Simulation summary

RuO2 in Pa-3
functional: r2SCAN
N(E) within ~0.4 eV of E_F: 0.466 states/eV per atom